DFT results

| formula | symmetry | system | method | lowest optical phonon at the zone centre (negative if imaginary) [cm⁻¹] |
|---|---|---|---|---|
| Ca2RuSnO6 | I4/m | - | SevenNet-0 (machine-learned potential) | -167.5 |
| ZrS3 | P21/m | (001) biaxial strain, ε = +1% | rVV10 | 76.06 |